Within GGA-PBE, orthorhombic HgCdPCl [Pmm2] (-1.2% biaxial strain in the (010) plane) is found to have an energy relative to the unstrained cell of 1.857 meV/atom and a mean in-plane stress, positive in tension of -0.702 GPa.